Computed values

hydroxylated (101) face of α-cristobalite SiO2 with 4.9 OH nm⁻² present as single silanols, band of the antisymmetric deformation of CH3 bonded to Si (4 modes per cell) at the reacting site after the step O-H* + SiMe3(NEt2) → O-SiMe2(NEt2)* + CH4, 1.6 nm² per periodic cell
functional: rev-vdW-DF2
remark: not checked against measurements; the product may have lower forms
per-cell infrared absorption intensity for light polarized normal to the surface: 6.4 km/mol

(0001)-oriented β-Si3N4 with 6.0 NH2 and 6.0 NH surface species per nm², band of the rock of CH3 bonded to N (mixed with the antisymmetric N-C stretch of CH3 bonded to N; the 4th highest in wavenumber of 4 such; one mode per cell) at the reacting site after the step N-H* + SiMe3(NMe2) → N-SiMe2(NMe2)* + CH4, 1.5 nm² per periodic cell
functional: rev-vdW-DF2
remark: not checked against measurements; the product may have lower forms
per-cell infrared absorption intensity for light polarized normal to the surface: 0.2 km/mol

bare Mo(110), band of the scissor of CH2 bonded to C and three Mo (one mode per cell) at the reacting site after the step ZnEt2 → ZnEt* + Et*, 1.1 nm² cell
functional: PBEsol
remark: not checked against measurements; the product may have lower forms
per-cell infrared absorption intensity for light polarized normal to the surface: 1.6 km/mol

bare amorphous-InGaZnO4 surface, band of the Al-O stretch of O bonded to Al and Ga (mixed with the Ga-O stretch of O bonded to Al and Ga; one mode per cell) at the reacting site after the step AlMe2* → AlMe* + Me* (earlier: AlMe3 monomer dissociates at its bond to Me), 1.2 nm² per periodic cell
functional: rev-vdW-DF2
remark: not checked against measurements; one small patch, and a learned potential made the glass; the product may have lower forms
per-cell infrared absorption intensity for light polarized normal to the surface: 8.9 km/mol

Si(001)-2×1 with all other surface sites capped by H, band of the rock of SiH3 bonded to Ge (2 modes per cell) at the reacting site after the step SiH3CH3(g) → SiH3* + CH3* (at the two atoms of one dimer (bare Ge and bare Ge)), 2.4 nm² per periodic cell
functional: rev-vdW-DF2
remark: not checked against measurements; the product may have lower forms
per-cell infrared absorption intensity for light polarized normal to the surface: 0.7 km/mol